Computed values

[r2SCAN+rVV10] α-cristobalite SiO2(101) with 4.9 single silanols per nm², band of the Si-O stretch of O bonded to Hf and Si (mixed with the Hf-O stretch of O bonded to Hf and Si; one mode per cell) at the reacting site after the step O-HfCl3* + MeOH → O-HfCl2(OMe)* + HCl (earlier: HfCl4 binds at O-H and loses Cl as HCl), 1.6 nm² cell (remark: such values missed their lab check in r2SCAN+rVV10; the product may have lower forms): harmonic frequency = 1033 cm-1, ν̃_harm with H replaced by ²H = 1039 cm-1
[PBEsol] GaN(10-10) passivated with one NH2 group on every outermost Ga and one H atom on every outermost N, band of the twist of NH2 bonded to Ga and Hf (mixed with the rock of NH2 bonded to Ga; one mode per cell) at the reacting site after the step N-H* + HfCl4 → N-HfCl3* + HCl, simulation cell of 1.0 nm² (remark: the product may have lower forms): harmonic frequency = 895 cm-1
[rev-vdW-DF2] amorphous Si3N4 surface terminated with 4.3 NH2 and 4.3 NH groups per nm², band of the Si-N stretch of NH2 bonded to Si (2 modes per cell) at the reacting site after the step N-H* + Hf(NMe2)4 → N-Hf(NMe2)3* + HNMe2, simulation cell of 1.2 nm² (remark: such values missed their lab check in r2SCAN+rVV10; one small patch, and a learned potential made the glass; the product may have lower forms): intensity-weighted harmonic frequency ΣI_iω_i/ΣI_i = 797 cm-1
[r2SCAN+rVV10] bare molybdenum (110) substrate, loss peak (mostly the wag of CH2 bonded to C and three Mo) in the infrared difference spectrum (after less before, reacting groups only, field normal to the surface, 20 cm-1 line width) of the step Et* → CH2=CH2* + H* (earlier: Et is adsorbed alone), simulation cell of 1.1 nm² (remark: such values missed their lab check in r2SCAN+rVV10; the product may have lower forms): harmonic frequency = 1195 cm-1
[PBEsol] aminated monoclinic HfO2(001), with 3.8 bridging NH2 and 3.8 bridging OH per nm², band of the Hf-N stretch of NH bonded to three Hf (mixed with the antisymmetric Hf-O stretch of O bonded to three Hf; skeletal bend at Hf bonded to N and five O; the lower in wavenumber of 2 such; one mode per cell) at the reacting site after the step N-H* + HfCl4 → N-HfCl3* + HCl, 1.1 nm² cell (remark: such values missed their lab check in r2SCAN+rVV10; the product may have lower forms; less sure, as it couples to atoms that were held): harmonic frequency = 547 cm-1
[rev-vdW-DF2] bare ruthenium (0001) substrate, band of the symmetric N-H stretch of NH2 bonded to two Ru (one mode per cell) at the reacting site before the step NH2* → NH* + H* (earlier: NH2 is adsorbed alone), simulation cell of 1.0 nm² (remark: such values missed their lab check in r2SCAN+rVV10): harmonic frequency = 3296 cm-1
[PBEsol] bare iridium (111) substrate, band of the symmetric Si-F stretch of F bonded to Si (one mode per cell) at the reacting site before the step F* + SiF3* → SiF4 (earlier: SiF4 dissociates at its bond to F), simulation cell of 1.0 nm² (remark: such values missed their lab check in r2SCAN+rVV10): harmonic frequency = 785 cm-1
[r2SCAN+rVV10] (0001)-oriented α-Al2O3 with a hydroxylated surface (15.3 bridging OH sites/nm²), loss peak (mostly the antisymmetric deformation of CH3 bonded to Si) in the infrared difference spectrum (after less before, reacting groups only, field normal to the surface, 20 cm-1 line width) of the step O-SiMe3* + TiCl4 → O-TiCl3* + SiMe3Cl (earlier: SiMe3(NMe2) binds at O-H and loses NMe2 as HNMe2), simulation cell of 1.4 nm² (remark: such values missed their lab check in r2SCAN+rVV10; the product may have lower forms): harmonic frequency = 1489 cm-1
[PBEsol] otherwise H-passivated (110) surface of Si, band of the rock of GeH3 bonded to Ge (2 modes per cell) at the reacting site after the step Ge2H6(g) → GeH3* + GeH3* (at two bonded surface atoms (bare Si and bare Ge)), simulation cell of 1.3 nm² (remark: the product may have lower forms): intensity-weighted harmonic frequency ΣI_iω_i/ΣI_i = 439 cm-1
[RPBE at r2SCAN's lattice] cubic diamond (C), H-S pair (H_i–S_C), charge -1, Cs symmetry, local vibrational mode: the highest of 3, mainly a stretch of S-H: harmonic vibrational frequency = 3014 cm-1
[r2SCAN+rVV10] amorphous InGaZnO4 with a surface OH density of 6.9 nm⁻², band of the bend of OH bonded to two Zn (the lower in wavenumber of 2 such; one mode per cell) at the reacting site after the step O-H* + Si(OEt)4 → O-Si(OEt)3* + EtOH, simulation cell of 1.2 nm² (remark: such values missed their lab check in r2SCAN+rVV10; one small patch, and a learned potential made the glass; the product may have lower forms): harmonic frequency = 834 cm-1, ν̃_harm with H replaced by ²H = 604 cm-1
[RPBE at r2SCAN's lattice] zinc-blende GaAs in F-43m, B on Ga's site next to Te on As's site, charge +1, C3v symmetry, local vibrational mode: the 2nd highest of 2: harmonic frequency calculated in the 64-atom host supercell with one k-point = 445 cm-1